{"compound": "one Mo atom on freestanding single-layer h-BN with an isolated N monovacancy", "method": "RPBE on r2SCAN+rVV10 geometries", "remark": "not checked against measurements; assumes that the spin changes freely", "activation energy for passing through the sheet from above, starting from the landing site [eV]": 3.16, "penetration barrier from below, relative to the landing site [eV]": 3.17}
{"compound": "one Co atom on free-standing monolayer 1T-SnS2 with one S vacancy in the upper face", "method": "HSE06+rVV10 on r2SCAN+rVV10 geometries", "remark": "not checked against measurements; from below, a trap on the path costs more to leave", "activation energy for passing through the sheet from above, starting from the landing site [eV]": 1.12, "penetration barrier from below, relative to the landing site [eV]": 1.86}
{"compound": "individual Ti atom on a free-standing graphene membrane with one C vacancy, its 3 undercoordinated neighbours replaced by N", "method": "r2SCAN+rVV10", "remark": "not checked against measurements; leaving the opening costs more", "through-sheet diffusion barrier from where the atom lands [eV]": 2.29}
{"compound": "one Ta atom on a free-standing trigonal-prismatic (1H) MoTe2 monolayer missing one Te atom from its upper face", "method": "r2SCAN+rVV10", "remark": "not checked against measurements; leaving the opening costs more", "activation energy for passing through the sheet from above, starting from the landing site [eV]": 1.96, "penetration barrier from below, relative to the landing site [eV]": 2.13}